DFT results

Calculations on Mg at the Si position adjacent to Be at the Si position (Mg_Si–Be_Si) in 4H-SiC (on the hexagonal site of Si and the hexagonal site of Si, net spin 2 μB at charge 0 and 1 μB at charge -1, in a metastable form at charge -1) with DD-r²SCAN (remark: the spin is unsure) yield a transition level above valence band (0/-1) of 0.86 eV and a transition level below conduction band (0/-1) of 2.65 eV.